PBEsol on HSE06 geometries gives a gallium-on-phosphorus antisite in zinc blende gallium(III) phosphide (F-43m) (charge -1, spin 1/2, about Cs symmetry, nucleus: P with 4 Ga at 2.36 to 2.37 Å, 3.9 Å from the atom with the most spin, mean of 2 alike) (remark: the isotropic part lacks core polarization; in a test radical the isotropic part was over 25% off the all-electron value) a ³¹P isotropic hyperfine interaction a_iso of 56.2 MHz and a ³¹P anisotropic hyperfine coupling constant b (A∥ = a + 2b) of 18.5 MHz.
HSE06 predicts that phosphorus substituting for carbon neighboring titanium substituting for silicon in 4H-silicon carbide (4H polytype, charge 0, spin 1/2, on the quasi-cubic site of C and the quasi-cubic site of Si, about Cs symmetry, nucleus: P with 3 Si at 2.15 to 2.16 Å and 1 Ti at 2.36 Å, part of the defect, 2.36 Å from the atom with the most spin) (remark: not fully relaxed; the isotropic part lacks core polarization) has a ³¹P isotropic hyperfine interaction a_iso of -64.6 MHz and a ³¹P anisotropic hyperfine coupling constant b (A∥ = a + 2b) of 0.81 MHz.
DD-PBE0 on HSE06 geometries gives manganese substituting for indium in zinc blende indium(III) phosphide (F-43m) (charge -1, spin 5/2, about Td symmetry, nucleus: P with 4 In at 2.55 to 2.57 Å, 6.43 Å from the atom with the most spin, mean of 12 alike) (remark: the isotropic part lacks core polarization) a ³¹P isotropic hyperfine interaction a_iso of 4.14 MHz and a ³¹P anisotropic hyperfine coupling constant b (A∥ = a + 2b) of 0.52 MHz.